We ran DFT (PBEsol) on Cs4RbLiO2Se (P4/mmm) and found that its average electron effective mass is 0.35 m₀. We ran PBEsol+D3(BJ) on HgBi2O4 (C2/m) (remark: doubtful) and found that its orientationally averaged effective hole mass (harmonic average) is 4.535 m₀.